At the r2SCAN+U level, a (110)-oriented surface of beta-manganese pyrovanadate shows an adsorption energy of atomic hydrogen on a surface anion of -0.26 eV.